Calculations on the (0001) surface of β-Si3N4 (space group P63/m) (5.9 Å film) with PBEsol yield an IP of 6.00 eV. With r2SCAN, we obtain for β-FeB (001) (5.9 Å thick) a calculated E<sub>g</sub> of 0.00 eV. Experimentally, bulk FeB (Pnma) has a band gap of 0 eV (a metal, no gap). Calculations on Lu<sub>2</sub>AlGaB<sub>8</sub> (010) (space group Amm2) (13.8 Å thick) with r2SCAN yield a calculated E<sub>g</sub> of 0.00 eV. With PBE+D3(BJ), we obtain for the neutral point defect v<sub>W</sub> in WSe<sub>2</sub> (space group P6<sub>3</sub>/mmc) (-1.2% biaxial (0001) strain, 24-atom supercell, W-rich conditions) an energy of formation of 4.82 eV. With LDA (VWN), we obtain for PI<sub>3</sub> (space group R-3) a hole eff. mass (directional harmonic avg.) of 1.378 m_0. Calculations on a sheet of Hf2ReS3Se3 with MACE-MPA-0 (machine-learned potential) yield an E<sub>f</sub> of -0.93 eV/atom. Calculations on NbMo (space group P2/m) with MACE-MPA-0 (machine-learned potential) yield a bulk modulus of 247 GPa. Calculations on a neutral Ge vacancy (site 5 of 6) in SiGe (space group Cm) (36-atom cell, Ge-rich) with WC (remark: doubtful: it includes the strain energy of another functional's geometry) yield an energy of formation of 2.98 eV.